formula  case  theory  remark  strain energy of the glass (at the transition state of migration) [eV]
an extra La atom in amorphous SiBCN with 8% H  charge +1, mean over cells  r²SCAN  the glass is a bond-switching model; charge or spin leaves the guest in some cells; an electronic state is unsure  4.77